Calculated properties

hexagonal tungsten disilicide (P6222) | SCAN | median energy of the optical transitions 3.505 eV